Relaxed structures from a DFT study of the reaction O-Ta(NMe2)4* + O3 → O-Ta(NMe2)3(NMeCH2-OOOH)* (oxidant's insertion; following O-H* + Ta(NMe2)5 → O-Ta(NMe2)4* + HNMe2; the grafted Ta is bonded to one O of the surface) on α-cristobalite SiO2(101) with 4.9 single silanols per nm²

They can include metastable forms and reference structures, such as a clean host or a free molecule. Learned potentials proposed many of the starting structures, and made any amorphous part.

A slab (C8H39N4O67Si32Ta), relaxed in r2SCAN+rVV10 with the first 40 atoms held:
151
Lattice="12.8567 0 0 -2.0524 12.6918 0 0 0 27.5" pbc="T T F"
H 7.08 2.814 6
H 3.353 5.987 6
H -0.375 9.16 6
H 8.755 12.333 6
H 1.73 0.184 6.474
H 10.859 3.357 6.474
H 7.132 6.53 6.474
H 3.405 9.703 6.474
O 5.86 1.102 7.332
O 2.133 4.275 7.332
O 11.262 7.448 7.332
O 7.535 10.621 7.332
Si 6.589 2.542 7.355
Si 2.862 5.715 7.355
Si -0.866 8.888 7.355
Si 8.264 12.061 7.355
Si 2.254 0.294 7.843
O 9.266 0.518 7.774
Si 11.383 3.467 7.843
O 5.539 3.691 7.774
Si 7.656 6.64 7.843
O 1.812 6.864 7.774
Si 3.929 9.813 7.843
O 10.942 10.037 7.774
O 0 2.816 7.898
O 9.129 5.989 7.898
O 5.402 9.162 7.898
O 1.675 12.335 7.898
Si 5.232 0.017 8.345
O 2.383 1.84 8.29
Si 1.505 3.19 8.345
O 11.512 5.013 8.29
Si 10.634 6.363 8.345
O 7.785 8.186 8.29
Si 6.907 9.536 8.345
O 4.058 11.358 8.29
O 7.806 2.577 8.414
O 4.078 5.75 8.414
O 0.351 8.923 8.414
O 9.48 12.096 8.414
Si 9.107 1.722 8.846
O 10.407 2.679 8.862
Si 5.376 4.886 8.853
O 6.677 5.846 8.865
Si 1.652 8.068 8.861
O 2.956 9.018 8.862
Si 10.779 11.239 8.852
O -0.776 12.194 8.864
O 5.284 0.642 9.827
O 1.526 3.846 9.816
O 10.642 7.009 9.826
O 6.897 10.168 9.83
O 8.931 1.151 10.341
O 5.186 4.258 10.331
O 1.466 7.539 10.38
O 10.571 10.676 10.353
O 0.035 2.215 11.232
O 9.128 5.401 11.243
O 1.723 11.705 11.24
Si 4.591 0.411 11.261
Si 0.845 3.618 11.253
Si 9.962 6.788 11.266
O 5.429 8.567 11.313
Si 6.221 9.979 11.282
O 3.57 1.643 11.515
O -0.152 4.843 11.581
O 8.971 8.013 11.621
O 5.249 11.219 11.611
Si 9.38 1.411 11.872
Si 5.633 4.498 11.869
Si 1.909 7.764 11.927
Si 11.055 10.913 11.882
O -0.342 10.294 12.127
O 10.843 0.791 12.161
O 9.526 2.987 12.208
O 7.11 3.917 12.168
O 5.73 6.077 12.153
O 3.37 7.141 12.201
O -1.687 12.484 12.238
O 2.006 9.324 12.335
O 5.712 0.436 12.423
Si 12.392 1.168 12.37
O 2.007 3.616 12.378
Si 8.652 4.332 12.371
O 11.112 6.782 12.403
Si 4.937 7.46 12.398
O 7.41 9.989 12.383
Si 1.193 10.72 12.423
Si 3.316 2.716 12.696
Si -0.403 5.943 12.745
Si 8.735 9.153 12.741
O 8.293 0.7 12.816
O 4.586 3.717 12.836
O 9.996 10.152 12.849
Si 5.021 12.316 12.797
O 0.84 6.967 12.854
O -0.213 1.846 13.836
O 8.889 4.991 13.847
O 1.333 11.528 13.82
O 5.219 7.97 13.907
H 3.188 0.959 14.07
H 0.707 1.807 14.139
O 2.944 1.9 14.059
O -0.743 5.186 14.15
H 9.806 4.97 14.157
H 6.134 8.101 14.178
O 8.4 8.45 14.193
O 4.902 11.598 14.213
H -0.392 4.296 14.267
H 8.759 7.566 14.337
H 7.276 11.319 14.318
H 3.579 9.547 14.44
H 1.996 11.352 14.559
H 10.321 0.044 14.683
H 6.591 2.93 15.083
H 1.965 9.214 15.104
C 7.726 11.891 15.123
C 2.986 9.538 15.347
H 8.475 11.266 15.633
H 8.028 2.068 15.663
H 4.454 2.342 15.862
C 7.019 2.374 15.926
H 7.776 9.17 15.945
H 3.416 8.791 16.024
N 2.975 10.867 15.956
Ta 4.725 12.045 16.141
N 6.719 12.35 16.054
N 6.19 1.207 16.221
H 4.156 0.769 16.593
C 4.838 1.618 16.583
H 7.055 3.05 16.789
H 1.067 10.6 16.82
H 10.153 1.015 16.864
O 7.643 9.214 16.914
O 6.344 8.666 17.065
O 5.378 9.74 17.105
C 2.1 10.814 17.126
C 9.437 0.255 17.205
H 4.83 2.087 17.575
H 2.096 11.752 17.681
H 2.41 10.021 17.822
H 7.954 12.198 17.776
H 8.73 0.742 17.876
N 4.833 11.645 18.129
C 5.406 10.368 18.403
H 6.453 10.42 18.735
H 6.147 0.671 19.045
H 4.819 9.766 19.115
C 4.506 12.392 19.319
H 3.763 11.867 19.937
H 5.391 12.567 19.948

A slab (C8H39N4O67Si32Ta), relaxed in r2SCAN+rVV10 with the first 40 atoms held:
151
Lattice="12.8567 0 0 -2.0524 12.6918 0 0 0 27.5" pbc="T T F"
H 7.08 2.814 6
H 3.353 5.987 6
H -0.375 9.16 6
H 8.755 12.333 6
H 1.73 0.184 6.474
H 10.859 3.357 6.474
H 7.132 6.53 6.474
H 3.405 9.703 6.474
O 5.86 1.102 7.332
O 2.133 4.275 7.332
O 11.262 7.448 7.332
O 7.535 10.621 7.332
Si 6.589 2.542 7.355
Si 2.862 5.715 7.355
Si -0.866 8.888 7.355
Si 8.264 12.061 7.355
Si 2.254 0.294 7.843
O 9.266 0.518 7.774
Si 11.383 3.467 7.843
O 5.539 3.691 7.774
Si 7.656 6.64 7.843
O 1.812 6.864 7.774
Si 3.929 9.813 7.843
O 10.942 10.037 7.774
O 0 2.816 7.898
O 9.129 5.989 7.898
O 5.402 9.162 7.898
O 1.675 12.335 7.898
Si 5.232 0.017 8.345
O 2.383 1.84 8.29
Si 1.505 3.19 8.345
O 11.512 5.013 8.29
Si 10.634 6.363 8.345
O 7.785 8.186 8.29
Si 6.907 9.536 8.345
O 4.058 11.358 8.29
O 7.806 2.577 8.414
O 4.078 5.75 8.414
O 0.351 8.923 8.414
O 9.48 12.096 8.414
Si 9.106 1.721 8.85
O 10.408 2.677 8.862
Si 5.375 4.888 8.854
O 6.678 5.845 8.867
Si 1.651 8.068 8.859
O 2.956 9.017 8.863
Si 10.779 11.239 8.851
O -0.775 12.193 8.864
O 5.291 0.65 9.821
O 1.533 3.84 9.819
O 10.65 7.002 9.827
O 6.901 10.157 9.834
O 5.171 4.287 10.343
O 10.565 10.677 10.349
O 8.924 1.161 10.351
O 1.459 7.532 10.374
O 0.044 2.197 11.225
O 9.156 5.366 11.236
O 1.754 11.679 11.213
Si 4.605 0.394 11.253
Si 0.856 3.598 11.255
Si 9.975 6.764 11.268
O 5.462 8.532 11.319
Si 6.256 9.948 11.298
O 3.568 1.61 11.52
O -0.139 4.821 11.591
O 8.976 7.979 11.623
O 5.266 11.174 11.633
Si 9.378 1.392 11.886
Si 5.625 4.485 11.884
Si 1.909 7.75 11.919
Si 11.062 10.904 11.874
O 7.109 3.904 12.139
O -0.328 10.286 12.087
O 10.848 0.778 12.152
O 3.372 7.119 12.178
O -1.677 12.473 12.244
O 9.514 2.963 12.256
O 5.709 6.049 12.255
O 2.013 9.308 12.331
O 5.733 0.422 12.406
Si 12.396 1.154 12.365
O 2.016 3.585 12.383
Si 8.647 4.318 12.368
O 11.127 6.756 12.402
Si 4.936 7.456 12.406
O 7.452 9.959 12.384
Si 1.202 10.708 12.397
Si 3.32 2.679 12.704
O 8.309 0.652 12.83
O 4.593 3.677 12.844
Si -0.391 5.922 12.753
Si 8.773 9.116 12.759
O 10.02 10.137 12.844
Si 5.025 12.282 12.801
O 0.851 6.951 12.855
O -0.218 1.843 13.829
O 8.836 5.012 13.838
O 5.302 8.113 13.841
O 1.329 11.533 13.787
H 3.174 0.915 14.06
H 0.696 1.796 14.144
O 2.96 1.864 14.07
H -0.418 4.251 14.244
H 9.744 5.031 14.17
O -0.711 5.167 14.161
H 8.538 7.443 14.214
O 8.579 8.408 14.22
O 4.848 11.574 14.218
H 3.503 9.516 14.422
H 7.208 11.174 14.353
H 1.965 11.346 14.549
H 5.066 7.694 14.671
H 8.249 12.56 14.708
H 1.867 9.211 15.043
H 6.566 2.841 15.059
C 7.67 11.741 15.154
C 2.888 9.508 15.316
H 8.01 1.971 15.606
H 8.384 11.091 15.681
H 7.548 8.885 15.767
H 4.432 2.275 15.914
C 7.017 2.3 15.9
N 2.897 10.827 15.94
H 3.27 8.742 16.004
Ta 4.674 11.979 16.145
N 6.669 12.249 16.066
N 6.182 1.154 16.256
C 4.852 1.594 16.657
H 7.098 2.996 16.744
O 7.433 8.903 16.743
H 4.168 0.751 16.753
H 0.982 10.576 16.795
H 10.129 0.884 16.878
O 6.103 8.473 16.929
O 5.231 9.631 17.026
C 2.018 10.768 17.107
C 9.385 0.15 17.22
H 4.896 2.118 17.621
H 2.028 11.696 17.678
H 2.315 9.959 17.791
H 7.87 12.088 17.813
H 8.682 0.668 17.871
N 4.784 11.514 18.122
C 5.332 10.215 18.341
H 6.393 10.226 18.631
H 6.148 0.527 19.096
H 4.755 9.608 19.058
C 4.494 12.234 19.338
H 3.75 11.707 19.954
H 5.392 12.376 19.956

A slab (C8H39N4O67Si32Ta), relaxed in r2SCAN+rVV10 with the first 40 atoms held:
151
Lattice="12.8567 0 0 -2.0524 12.6918 0 0 0 27.5" pbc="T T F"
H 7.08 2.814 6
H 3.353 5.987 6
H -0.375 9.16 6
H 8.755 12.333 6
H 1.73 0.184 6.474
H 10.859 3.357 6.474
H 7.132 6.53 6.474
H 3.405 9.703 6.474
O 5.86 1.102 7.332
O 2.133 4.275 7.332
O 11.262 7.448 7.332
O 7.535 10.621 7.332
Si 6.589 2.542 7.355
Si 2.862 5.715 7.355
Si -0.866 8.888 7.355
Si 8.264 12.061 7.355
Si 2.254 0.294 7.843
O 9.266 0.518 7.774
Si 11.383 3.467 7.843
O 5.539 3.691 7.774
Si 7.656 6.64 7.843
O 1.812 6.864 7.774
Si 3.929 9.813 7.843
O 10.942 10.037 7.774
O 0 2.816 7.898
O 9.129 5.989 7.898
O 5.402 9.162 7.898
O 1.675 12.335 7.898
Si 5.232 0.017 8.345
O 2.383 1.84 8.29
Si 1.505 3.19 8.345
O 11.512 5.013 8.29
Si 10.634 6.363 8.345
O 7.785 8.186 8.29
Si 6.907 9.536 8.345
O 4.058 11.358 8.29
O 7.806 2.577 8.414
O 4.078 5.75 8.414
O 0.351 8.923 8.414
O 9.48 12.096 8.414
Si 9.107 1.721 8.846
O 10.407 2.678 8.863
Si 5.376 4.888 8.852
O 6.678 5.846 8.865
Si 1.652 8.067 8.86
O 2.955 9.02 8.863
Si 10.778 11.239 8.852
O -0.775 12.191 8.865
O 5.282 0.662 9.815
O 1.527 3.829 9.825
O 10.674 6.998 9.824
O 6.869 10.176 9.833
O 8.927 1.142 10.338
O 5.182 4.274 10.336
O 1.477 7.533 10.379
O 10.559 10.676 10.351
Si 4.599 0.398 11.246
O 0.07 2.166 11.245
O 9.175 5.356 11.227
O 1.774 11.664 11.197
Si 0.862 3.58 11.268
Si 9.985 6.758 11.256
O 5.478 8.517 11.311
Si 6.241 9.949 11.307
O 3.549 1.595 11.536
O -0.145 4.795 11.608
O 8.982 7.98 11.568
O 5.227 11.132 11.723
Si 9.397 1.37 11.867
Si 5.649 4.481 11.872
Si 1.929 7.73 11.927
Si 11.062 10.872 11.878
O 10.861 0.748 12.138
O 7.132 3.894 12.13
O -0.316 10.263 12.061
O 9.532 2.94 12.232
O 5.748 6.049 12.216
O 3.394 7.115 12.199
O -1.676 12.434 12.278
O 5.734 0.447 12.388
Si 12.406 1.124 12.381
O 2.027 3.584 12.393
Si 8.674 4.3 12.356
O 11.131 6.76 12.399
Si 4.958 7.442 12.412
O 2.033 9.287 12.357
O 7.454 9.968 12.38
Si 1.213 10.68 12.362
Si 3.335 2.684 12.714
Si 8.757 9.087 12.729
O 8.33 0.624 12.811
O 4.615 3.675 12.829
Si -0.393 5.913 12.755
O 10.037 10.071 12.844
Si 5.004 12.303 12.836
O 0.862 6.93 12.85
O -0.235 1.815 13.844
O 8.89 4.974 13.829
O 1.343 11.495 13.763
O 5.232 8.005 13.909
H 3.232 0.948 14.105
O 3.006 1.892 14.101
O 8.408 8.325 14.13
H 0.661 1.751 14.203
H 9.797 4.944 14.166
O -0.736 5.184 14.17
H 8.74 7.427 14.238
H 6.159 8.134 14.154
H -0.39 4.295 14.309
O 4.792 11.758 14.317
H 2.023 11.298 14.448
H 6.831 2.681 14.589
H 7.176 12.069 14.694
H 8.09 1.56 15.107
H 2.151 9.132 15.108
H 7.299 10.357 15.113
H 3.898 9.371 15.16
C 7.249 2.16 15.459
C 7.34 11.375 15.511
C 2.98 9.487 15.735
H 4.641 2.67 15.808
H 8.341 11.555 15.908
N 6.235 1.329 16.093
H 0.669 10.881 16.141
N 2.776 10.881 16.131
H 7.627 2.914 16.162
Ta 4.398 12.085 16.261
C 5.138 2.126 16.615
H 3.025 8.829 16.612
N 6.347 11.56 16.585
C 1.506 11.054 16.826
H 9.137 0.87 17.055
H 4.399 1.493 17.107
H 1.419 12.066 17.224
H 5.509 2.854 17.347
O 9.87 1.162 17.629
H 7.242 9.969 17.645
H 1.403 10.348 17.657
C 6.862 10.989 17.803
O 8.037 11.646 18.297
N 4.072 12.183 18.257
H 6.934 1.422 18.53
H 3.416 10.193 18.52
H 6.101 10.992 18.579
O 9.685 0.264 18.727
C 6.516 0.604 19.112
C 3.609 11.094 19.101
H 2.691 11.369 19.639
H 5.652 0.974 19.681
H 7.278 0.292 19.836
H 4.358 10.847 19.866
